Calculated properties

We ran r2SCAN+U on CaO$_{12}$Pd$_3$V$_4$ (space group R$\bar{3}$, #148) and found that its product of resistivity and electron mean free path along the least favourable axis is 917 ×10⁻¹⁶ Ω m² and its transport spin polarization P$_t$ is 97 %.

When AgAuBi$_2$Sr$_2$ (space group P3m1, #156) is calculated with r2SCAN+rVV10, the total solar absorptance of an opaque surface is 53 %, the T$_{lum}$ (film thickness 10 nm) is 13 %, the spectral width of the hyperbolic regime is 0.00 eV and the average interband dielectric loss factor ε″ over the 800–2500 nm band is 8.3.

When Fe$_2$O(SO$_4$)$_2$·7H$_2$O (space group P$\bar{1}$, #2) is calculated with r2SCAN+U+rVV10, the elastic stiffness constant C$_{44}$ is 8.9 GPa, the elastic stiffness constant C$_{55}$ is 18.1 GPa, the elastic stiffness constant C$_{66}$ is 13.2 GPa, the elastic stiffness constant C$_{14}$ is -3.3 GPa, the elastic stiffness constant C$_{15}$ is 0.1 GPa and the elastic stiffness constant C$_{16}$ is -0.6 GPa.

When C$_3$Re$_2$U$_2$ (space group C2/m, #12) is calculated with r2SCAN, the EFG tensor eigenvalue V$_{zz}$ for Re is 22.5 ×10²¹ V/m², the rhenium electric field gradient (EFG) asymmetry parameter is 0.83, the magnitude of e²qQ/h at the Re site is 1056 MHz and the Re NQR frequency ν$_{NQR}$ (highest line) is 287 MHz.